Within r²SCAN+rVV10, PtSrH2Cl8 (space group P-1, #2) is found to have a formation energy of -1.20 eV per atom.
Within r2SCAN, MgPt9Al2 (space group P4/mmm) is found to have a states at the Fermi level per eV per atom of its element (Pt 5d) of 0.82 and a states at the Fermi level per eV per atom of its element (Al 3p) of 0.10.
Within r²SCAN+U, Cs3LiPu2Br9 (space group P-3m1) is found to have an electrons per atom (filled shells, Cs 5p) of 6.0, a band centre from the Fermi level (filled shells, Cs 5p) of -10.07 eV, an electrons per atom (filled shells, Pu 6d) of 1.7, an electrons per atom (filled shells, Pu 5f) of 5.6, a band centre from the Fermi level (filled shells, Pu 5f) of -1.41 eV and an electrons per atom (filled shells, Br 4p) of 5.5.
LiFr2AsO4 (space group Cmc21, #36) was studied in r2SCAN, where its electron density of states mass equals 0.36 m_e, its effective density of conduction states at 300 K equals 5.3e+18 per cm³, its distance to the next conduction band equals 1.89 eV, its hole mass equals 6.1 m_e, its hole density of states mass equals 9.5 m_e and its effective density of valence states at 300 K equals 7.3e+20 per cm³.
CuYFr2Cl6 (space group Fm-3m, #225) was studied in r²SCAN+rVV10, where its mean Bader basin volume (Fr) equals 38.7 Å³, its mean Bader basin volume (Y) equals 13.8 Å³, its mean Bader basin volume (Cu) equals 12.6 Å³ and its mean Bader basin volume (Cl) equals 29.3 Å³.
Within r2SCAN, RuW2B2 (space group P4/mnc, #128) is found to have an absorption of a small sphere in water (400 to 700 nm) of 11 μm²/μm³ and an absorption of a small sphere in water (700 to 1350 nm) of 2.4 μm²/μm³.
Within r2SCAN, Rb2CaBe2S4 (space group C2/m) is found to have a quadrupole coupling size (Ca) of 4.08 MHz, a highest NQR line (Ca) of 0.870 MHz, a field gradient Vzz (Be) of -0.38 ×10²¹ V/m², a field gradient's asymmetry (Be) of 0.11, a quadrupole coupling size (Be) of 0.480 MHz and a highest NQR line (Be) of 0.241 MHz.
Within r²SCAN+U, CoSbAsO6 (space group P-31c, #163) is found to have a mean Bader charge (Co) of 1.50 e, a mean Bader charge (Sb) of 3.07 e, a mean Bader charge (As) of 2.86 e and a mean Bader charge (O) of -1.24 e.
Within r2SCAN, MoVNb4 (space group P-3m1, #164) is found to have a states at the Fermi level per eV per atom of its element (Nb 4d) of 0.93, a states at the Fermi level per eV per atom of its element (V 3d) of 1.14 and a states at the Fermi level per eV per atom of its element (Mo 4d) of 0.67.
Within r2SCAN, Ti4Rh7Si6 (space group Im-3m) is found to have an interband ε2 (0.5 eV) of 1.9, an interband ε2 (0.75 eV) of 8.3, an interband ε2 (1 eV) of 26, an interband ε2 (1.25 eV) of 29, an interband ε2 (1.5 eV) of 43 and an interband ε2 (2 eV) of 24.
ZnCaBaTe3 (space group Cmcm, #63) was studied in r²SCAN+rVV10, where its elastic constant (C11) equals 69.7 GPa, its elastic constant (C12) equals 26.1 GPa, its elastic constant (C13) equals 13.5 GPa, its elastic constant (C22) equals 50.2 GPa, its elastic constant (C23) equals 17.2 GPa and its elastic constant (C33) equals 52.5 GPa.
Within r2SCAN, Al5Cu2Hf (space group I4/mmm, #139) is found to have an electrons per atom (filled shells, Hf 5d) of 3.6, a band centre from the Fermi level (filled shells, Hf 5d) of -2.87 eV, an electrons per atom (filled shells, Cu 3d) of 9.7, a band centre from the Fermi level (filled shells, Cu 3d) of -4.60 eV, an electrons per atom (filled shells, Al 3p) of 2.3 and a band centre from the Fermi level (filled shells, Al 3p) of -4.52 eV.
NaNi2H3S2O10 (space group C2/m) was studied in r²SCAN+U, where its mean Bader charge (Na) equals 0.92 e, its mean Bader charge (Ni) equals 1.41 e, its mean Bader charge (H) equals 0.65 e, its mean Bader charge (S) equals 4.07 e and its mean Bader charge (O) equals -1.38 e.
barium orthothiosilicate (Ba2SiS4) (space group P21/m, #11) was studied in r²SCAN+rVV10, where its elastic constant (C44) equals 22.7 GPa, its elastic constant (C55) equals 23.8 GPa, its elastic constant (C66) equals 14.4 GPa, its elastic constant (C15) equals -17.1 GPa, its elastic constant (C25) equals 0.5 GPa and its elastic constant (C35) equals -1.0 GPa.
Within r²SCAN+rVV10, LuTa6Cl18 (space group R-3) is found to have a quadrupole coupling size (Ta) of 1171 MHz and a highest NQR line (Ta) of 251 MHz.
tungsten(IV) oxide (WO2) (space group P42/mnm, #136) was studied in r²SCAN+U, where its absorption of a small sphere in water (400 to 700 nm) equals 13 μm²/μm³ and its absorption of a small sphere in water (700 to 1350 nm) equals 11 μm²/μm³.